| Crystal | Space group | Case | Functional | Remark | Result |
|---|---|---|---|---|---|
| WCl6* dissociation to WCl5* + Cl* on the (112) face of Si-terminated tetragonal WSi2 carrying 4.8 CH3 per nm² | - | 1.24 nm² surface supercell | optB88-vdW//rev-vdW-DF2 | the same calculation in rev-vdW-DF2 missed its lab check on clean surfaces' barriers; includes a transfer of charge that depends on the cell, and is probably overstated; the barrier may be too high, as the path starts above the reactants' lowest state; the layer rearranges into a higher form than its reference, and a lower one may exist | activation energy from the adsorbed reactant 0.64 eV |
| Al | Fm-3m | randomly placed Ge atoms on Al sites, 5.8 per 100 lattice sites | r2SCAN on PBEsol geometries | - | approximate Al share of the projected DOS at the Fermi level 87 %; approximate Ge share of the projected DOS at the Fermi level 13 % |